1. InGaPSb in Cm, Al-on-In substitution (Al_{In}) (next to 1 P and 3 Sb), 1 in 9: MACE-MPA-0 (machine-learned potential) substitution energy -0.45 eV
2. Fe2Al in P-3m1: HSE net moment 1.69 μB/atom
3. ordered PtS₁.₅Se₀.₅ in P3m1, neutral Se on the S site (Se_{S}) (site 3 of 6), 36-atom cell, from the pure elements: r²SCAN+SOC (remark: doubtful: it includes the strain energy of another functional's geometry) defect formation energy 0.09 eV
4. RuAl₈ (101) in I4/mmm, 14.2 Å film: GGA-PBEsol work function 4.24 eV
5. Al₆PAs₅ in C2: DD-r²SCANH calculated widest gap near the Fermi level 2.286 eV, calculated gap between filled and empty levels 2.286 eV
6. BaPt2Zn4 in P42/mnm, (100) surface, 7.9 Å film: DFT-LDA density of states within about 0.2 eV of the Fermi level 0.362 states/eV per atom
7. SrInBF6 in P1, sheet, 2 layers: HSE calculated smallest direct gap 2.821 eV
8. TiP₂O₆F₂ in P3̄m1: r²SCAN+D3(BJ) energy of formation -2.80 eV/atom
9. CsMg2Cd2As3 in P4mm, neutral As vacancy (next to 4 Mg), 32-atom cell, from the pure elements: MS1 (remark: doubtful: it includes the strain energy of another functional's geometry) defect formation energy 3.21 eV
10. Zr₂ScFe₂Cu in I4mm: r²SCAN volume 16.1 Å³/atom
11. CeTi₂O₆ (101̄1) in P3̄1m, 13.0 Å film: GGA-PBEsol electron affinity 5.41 eV
12. K2B2S7 in P-1, Ba substituting for K, 1 in 8: BLYP+D3(BJ) net spin moment of the cell 1 μB, largest spin moment on one atom 0.423 μB
13. Pt₂PdAl in P4/mbm, Zn-on-Al substitution (Zn_{Al}), 1 in 8: MS-PBEl (remark: doubtful: it includes the strain energy of another functional's geometry) substitution energy 1.53 eV
14. InGaO₃ II, As-on-O substitution (As_{O}) (4-fold site), 1 in 18: GGA-PBEsol net spin moment of the cell 1 μB, largest spin moment on one atom 0.294 μB
15. NbPt₈ (001) in I4/mmm, 3.9 Å film: r²SCAN mean distance to the nearest neighbour 2.632 Å, distance between the film's outermost nuclei 2.316 Å, shortest distance between two atoms 2.630 Å
16. Cu2Sb-type MnAlGe in P4/nmm, neutral Al-on-Ge antisite, 24-atom cell: r²SCAN density of states within about 0.4 eV of the Fermi level 0.345 states/eV per atom, spin polarisation near the Fermi level 20.99 %, net spin moment of the cell 17.98 μB, largest spin moment on one atom 2.505 μB
17. BZrN₂Cl in I4̄m2, C-on-N substitution (C_{N}), 1 in 10: r²SCAN calculated widest gap near the Fermi level 1.352 eV, calculated gap between filled and empty levels 1.352 eV
18. TlFeBr₃ in Pnma: HSE net moment 0.80 μB/atom
19. Zr6ZnBi2 in P-62m: r²SCAN density of states within about 0.4 eV of the Fermi level 0.606 states/eV per atom
20. Y₂ScIn₂ (100) in P4/mbm, 11.7 Å film: r²SCAN density of states within about 0.2 eV of the Fermi level 0.948 states/eV per atom
21. MoSn₂O₆ (001) in P4₂/mnm, 14.6 Å film: GGA-PBEsol net moment 0.06 μB/atom
22. VAlO₃ (100) in P2₁/m, 9.8 Å film: r²SCAN (remark: not the ground state) surface energy 1.58 J/m2
23. Ti2NiSi2 in P4/mbm: MS-B86bl volume 13.9 Å³/atom
24. MgScInS4 in Imma, O substituting for S (next to 1 In, 1 Mg and 2 Sc), 1 in 16: HSE (remark: doubtful: it includes the strain energy of another functional's geometry) substitution energy -1.17 eV
25. Zr8Se3S in Imm2: PET-OMAD-S (machine-learned potential) volume 20.8 Å³/atom
26. Y₃ZnGa₃Ge₂ (101̄0) in P6̄2m, 18.3 Å film: HISS calculated band gap 0.00 eV
27. Na₂H₄InO₄Cl in P4/nmm: GW (G0W0@r²SCAN) calculated band gap 6.43 eV
28. SnSeTe (100) in C2/m, 11.6 Å film: GGA-PBEsol mean distance to the nearest neighbour 2.805 Å, distance between the film's outermost nuclei 9.230 Å, shortest distance between two atoms 2.715 Å
29. Nb₄W₃ (0001) in R3̄m, 19.4 Å film: HISS+SOC work function 4.20 eV
30. Ti₄VGa₃ (101) in I4/mcm, 11.0 Å film: r²SCAN (remark: doubtful) work function 3.93 eV
31. Pt₇Au₂ (0001) in P3̄1m, 6.9 Å film: EAM (force field) surface energy 1.64 J/m2
32. NiAg₂Al₅ (112̄0) in R3m, 5.7 Å film: HSE (remark: doubtful: the cells may differ in a second way, such as a distortion that only some of them made, so their differences needn't come from the stated change) density of states within about 0.2 eV of the Fermi level 0.314 states/eV per atom